DFT results

Compound  Space group  System  measured  Theory  Remark  Work function [eV]
InBi  P4/nmm  (001) surface, 14.7 Å film  -  DFT-PBEsol  -  4.4
β-Sn  I4_1/amd  (0 0 1) surface, 6.3 Å thick layer  Sn (I41/amd): work function = 4.4 eV (W0 in W = W0 + alpha T, extrapolated to 0 K, thermionic emission)  DFT-PBEsol  doubtful  4.1
BiSb3Se4Te2  -  neutral Sb vacancy (site 3 of 3) in a sheet, 20-atom cell  -  DFT-r2SCAN  doubtful  5.8
Cu3AgPt  R3m  (11-20) surface, 6.8 Å thick layer  -  DFT-r2SCAN  -  4.4
Te  -  (0001)-oriented film, approximately 14 Å thick  -  HSEsol  -  4.8
NiCo2Fe  I-4m2  (1 0 0) surface, 3.5 Å thick layer  -  DFT-PBEsol  -  4.7
Ga2Au  -  (111)-oriented film, approximately 14 Å thick  -  DFT-PBE  -  4.3
Si3C  Imm2  (110) surface, 9.7 Å film  -  DFT-PBEsol  -  4.6